Computed values

The reaction [C8H17O3P]H* + HfCp(NMe2)3 → [C8H17O3P]Hf(C5H5)(NMe2)2* + HNMe2 (HfCp(NMe2)3 = (cyclopentadienyl)tris(dimethylamido)hafnium) at a full inhibitor layer of octylphosphonic acid (bound by OctPO3H2 + OH* → PC8H17O3* + H* + H2O; 5.0 per nm²), less one molecule per cell, on amorphous HfO2 surface bearing 6.7 OH groups per nm² (cell footprint 1.19 nm², gas pressure set to 10 Pa) was studied in transition-state theory on ωB97M-V//r2SCAN+rVV10 (remark: not checked against measurements; from a constrained structure, not a true saddle; one patch of a glass that a learned potential made; the reference layer relaxed to a lower form; with estimated vibrations), where its Arrhenius activation energy at 250 °C, relative to the adsorbed state equals 4.33 eV, its log k (base 10, k in s⁻¹) for the surface reaction from the adsorbed state at 250 °C equals -33.6 and its log10 of the fraction of impinging molecules that react at 250 °C equals -45.4. The reaction C2H3O2* → C2H3O* + O* at a full inhibitor layer of acetic acid (bound by AcOH → C2H3O2* + ½ H2; 5.2 per nm²) on bare TaN(100) (cubic, distorted) (surface cell area 1.54 nm²) was studied in r2SCAN+rVV10 (remark: this method missed its lab check on layers' densities and losses; a structure isn't fully relaxed; the ideal slab's distortion is peculiar to this cell), where its energy barrier to reaction equals 2.24 eV.